Computed values

Crystal; Symmetry; Theory; Volume [Å³/atom]
In2ZnSiO4; C2/m; DFT-PBEsol; 12.0